## monoclinic CaAu6Zn6 (C2/m, #12), neutral V_{Au} (site 1 of 3), pure-element reservoirs, 26-atom supercell
LDA results
remark: doubtful: it includes the strain energy of another functional's geometry
defect formation energy: 2.06 eV

## Mg2PtPd (Cmmm), neutral Pt vacancy, 32-atom cell, from the pure elements
GGA-PBEsol results
defect formation energy: 2.09 eV

## triclinic Sn5Ge6Si5 (P1, #1), neutral V_{Ge} (site 2 of 6), pure-element reservoirs, 32-atom supercell
HSE results
remark: doubtful: it includes the strain energy of another functional's geometry
defect formation energy: 1.99 eV

## monoclinic SnSSe (C2, #5), neutral Sn_{Se}, pure-element reservoirs, 36-atom supercell
GGA-PBEsol results
defect formation energy: 0.64 eV

## CdSe (R3m), neutral Se vacancy (site 1 of 3), 24-atom cell, Se-rich
r²SCAN results
defect formation energy: 3.14 eV

## monoclinic ZrTi2SnS8 (P2/m, #10), neutral V_{S} (site 3 of 4), pure-element reservoirs, 24-atom supercell
HSE06+D3(BJ) results
remark: doubtful: it includes the strain energy of another functional's geometry
defect formation energy: 2.51 eV

## HgSe, neutral V_{Se} in a sheet, in the mercury-rich limit, using a cell of 32 atoms
r2SCAN+rVV10 results
remark: doubtful: it includes the strain energy of another functional's geometry
defect formation energy: 0.97 eV

## tetragonal CaMgZn2Al (I-4m2, #119), neutral Mg_{i}, pure-element reservoirs, 25-atom supercell
GGA-PBEsol results
defect formation energy: 1.87 eV

## BaIn2Sb (P4mm), neutral Sb-on-In antisite, 32-atom cell, from the pure elements
r2SCAN+D4 results
defect formation energy: 0.70 eV

## monoclinic Hf8C3N2 (C2/m, #12), neutral V_{C} (site 2 of 2), pure-element reservoirs, 26-atom supercell
optB88-vdW results
remark: doubtful: it includes the strain energy of another functional's geometry
defect formation energy: 3.51 eV

## ZnPo (F-43m), neutral Po-on-Zn antisite, 32-atom cell, Po-rich
r²SCAN results
defect formation energy: 2.46 eV

## monoclinic Ga2AlB3As6 (Cm, #8), neutral V_{B} (site 3 of 3), pure-element reservoirs, 48-atom supercell
r2SCAN+D3(BJ) results
remark: doubtful: it includes the strain energy of another functional's geometry
defect formation energy: 1.88 eV